Simulation summary

r2SCAN+rVV10 predicts that PbPt<sub>2</sub>I<sub>6</sub> (C2/m) has an E<sub>form</sub> of -0.24 eV atom⁻¹.
r2SCAN+rVV10 predicts that Na₃UCl₇ (P6₃mc) has an E<sub>form</sub> of -2.12 eV atom⁻¹.
r2SCAN meta-GGA gives Y<sub>2</sub>SeS<sub>2</sub> (Pnma) an E<sub>form</sub> of -2.32 eV atom⁻¹.
DFT (PBEsol) gives Ra<sub>2</sub>LaBiO<sub>6</sub> (C2/m) an E<sub>form</sub> of -2.39 eV atom⁻¹.